Calculated properties

Q: What does WC give for the (110) surface of Zr2Ru3PdSi3 [Amm2] (7.1 Å film)?
A: The work function Φ is 4.17 eV.

Task: estimate the hybrid DFT (HSE06) result for the (010) V5Ge surface [#65] (12.2 Å film).
Answer: work function Φ 4.87 eV

Q: What does DFT-PBEsol give for the (100) surface of Ti2Fe [I4/mmm] (8.9 Å film)?
A: The work function Φ is 3.79 eV.

Task: estimate the hybrid DFT (HSE06) result for the (11-20) NbTi3C2N2 surface [#160] (4.6 Å film).
Answer: work function Φ 3.56 eV

Task: estimate the DFT (r2SCAN) result for a (0001) film of InSn3 (about 11 Å thick, with Al for the outermost In).
Answer: work function Φ 4.23 eV

Task: estimate the hybrid DFT (HSE06) result for the (100) ZnRhSr surface [#129] (11.2 Å film).
Answer: work function Φ 2.83 eV

Task: estimate the DFT-PBEsol result for the (101) surface of Ir5Pt [P4/mmm] (10.6 Å film).
Answer: work function Φ 5.20 eV

Task: estimate the DFT-PBEsol result for the (110) NiRuY2 surface [#123] (11.9 Å film).
Answer: work function Φ 3.54 eV

Q: What does DFT (r2SCAN) give for the (100) AuZr surface [#129] (12.3 Å film)?
A: The work function Φ is 3.48 eV.

Task: estimate the hybrid DFT (HSE06) result for a (111) film of Hf3Si (about 7 Å thick, with Ni for the outermost Hf) (remark: doubtful: this k-mesh is coarse for a metal).
Answer: work function Φ 4.52 eV

Q: What does hybrid DFT (HSE06) give for a (001) film of CaIn2Ir4Ge4 (about 13 Å thick (on the ordered crystal's own axes), with Pb for the outermost Ge)?
A: The work function Φ is 4.32 eV.

Q: What does rev-vdW-DF2 give for neutral Se_{Sn} in a sheet of SnPd5Se2 (32-atom cell)?
A: The work function Φ is 4.83 eV.

Task: estimate the OFR2 result for the (11-20) GaMg3 surface [#187] (7.9 Å film).
Answer: work function Φ 3.56 eV

Task: estimate the hybrid DFT (HSE06) result for the (101) In4Rh5Mn surface [#123] (6.2 Å film).
Answer: work function Φ 3.79 eV

Task: estimate the DFT (r2SCAN) result for the (010) surface of Rh2AgZn3 [Cmmm] (12.7 Å film).
Answer: work function Φ 4.77 eV

Task: estimate the DFT-PBEsol result for the (101) PtIrZr4 surface [#124] (4.2 Å film).
Answer: work function Φ 3.61 eV